Nd3CuSnSe7 (P63): theory against experiment

Density
- calculated, r2SCAN+rVV10: 6.4 g/cm³
- calculated, hybrid DFT (HSE06): 6.3 g/cm³
- expt.: 6.4953 g/cm³ (hexagonal, calculated from lattice parameters)